* CuAlSnSe4 (I-4): r2SCAN+rVV10 theoretical band gap 0.90 eV; vs lab value: CuAlSnSe4 (tetragonal): band gap 1.9 eV
* CrSi2-type niobium digermanide: r2SCAN, Reuss's bound at 300 K Reuss bulk modulus at 300 K by r2SCAN 147.0 GPa
* tetragonal LiPt4Sc3 (P4/mmm, no. 123): r2SCAN+rVV10 volume 16.4 Å³ per atom
* trigonal Ir3Si2 (P-3m1, no. 164), S_i center: r²SCAN change of the cell's net moment with one S atom added 0.00 μB
* monoclinic CeO3Rb2 (C2/m, no. 12): HSE theoretical least direct gap 4.03 eV, theoretical band gap with spin-orbit coupling 3.89 eV
* MgSnAsP (I212121), interstitial Zn: r2SCAN+rVV10, against HSE06's band edges defect's donor level, below the conduction-band bottom 0.22 eV, defect's deepest level, from the nearer band edge 0.72 eV
* Mg4Ti5NbO16 (P1): r²SCAN density 3.94 g/cm³, energy above competing phases 62 meV/atom, cohesive energy 6.30 eV/atom
* Y2NbCo2 (Immm), neutral Y vacancy: r²SCAN change of the net moment by a vacancy 0.15 μB
* HeSr3Al2O6 (I4/mmm): r2SCAN+U ΔSCF, scaled to measurement estimated energy of Ce³⁺'s lowest 4f-5d absorption 2.89 eV
* cubic AlFe2Mo (Fm-3m, no. 225), (1 1 0)-oriented surface: r²SCAN adsorption energy of H by r2SCAN -0.81 eV, adsorption energy of OH by r2SCAN -1.013 eV, adsorption energy of H less that of OH by r2SCAN 0.20 eV
* monoclinic Bi7Lu8O32Ta (C2, no. 5): HSE density 9.87 g/cm³, energy above competing phases 23 meV/atom
* monoclinic BBr5Y4 (C2/m, no. 12): r2SCAN+rVV10 shear modulus 24 GPa, Young's modulus 58 GPa
* orthorhombic niobium disilicide (NbSi2) (Cmcm, no. 63): r²SCAN theoretical band gap 0.00 eV; vs lab value: NbSi2 (P6222): band gap 0 eV (a metal, no gap)
* cubic AuCa4Mg (F-43m, no. 216): r²SCAN volume 32.6 Å³ per atom
* monoclinic MgN24V47 (Cm, no. 8): r²SCAN shear modulus 148 GPa, Young's modulus 378 GPa
* orthorhombic Fe5Ir (Cmmm, no. 65): r²SCAN bulk modulus 202 GPa
* rutile iridium oxide, (3 1 0)-oriented surface: r²SCAN work function 5.81 eV
* tetragonal As4BeMgSn2 (I-4, no. 82), Sb_Sn center: the study of a defect (r2SCAN+rVV10, against HSE06's band edges) defect's formation energy in mid-gap, under the growth that favours it 0.86 eV, defect's formation energy in mid-gap on its cheapest site, under the growth that favours it 0.69 eV
* monoclinic BaGeO5Sn (C2/c, no. 15), (1 0 0)-oriented surface: r²SCAN ionization energy 6.32 eV
* cubic Ru7Sb6Th4 (Im-3m, no. 229), (1 0 0)-oriented surface: r2SCAN+rVV10 work function 2.84 eV
* BaSr2V2O8 (R-3m): r2SCAN (on a learned potential's structures, which DFT didn't relax again where its forces were small, with any size correction from that potential's own relaxations) (remark: here with no correction for the supercell's size) migration barrier for interstitial H in all three directions 0.462 eV
* orthorhombic Al2Ca3N4 (P2_12_12_1, no. 19), V_N^{0} center: r²SCAN change of the net moment by a vacancy 1 μB
* monoclinic SiC6As2H18Cl4 (P2_1/c, no. 14): r2SCAN+rVV10 depth of the self-trapped hole's level 3.01 eV, hole self-trapping energy 0.874 eV
* tetragonal Mg9SrZn2 (I4_1/amd, no. 141): RPBE adsorption energy of H by RPBE -0.25 eV